DFT results

scandium titanium oxide (Sc$_4$TiO$_8$) (space group No. 12), biaxially strained by -0.75% in the (010) plane / r2SCAN (remark: without LO-TO splitting) / maximum zone-center phonon frequency (no LO-TO splitting) 720 cm-1
ordered MgZn$_{0.5}$Cd$_{0.5}$HfO$_4$ (space group No. 44) / PBE0 (remark: without LO-TO splitting) / maximum zone-center phonon frequency (no LO-TO splitting) 702 cm-1
BaCuAlSi2 (space group I-4m2), +1.6% uniaxial strain along [001], other dimensions held / r2SCAN (remark: without LO-TO splitting) / maximum zone-center phonon frequency (no LO-TO splitting) 336 cm-1
HfPt$_4$Se$_9$Te (space group No. 156) / GFN1-xTB (tight binding) (remark: doubtful: it relaxed to a cell whose proportions differ from the given one's by over 8%; without LO-TO splitting) / maximum zone-center phonon frequency (no LO-TO splitting) 196 cm-1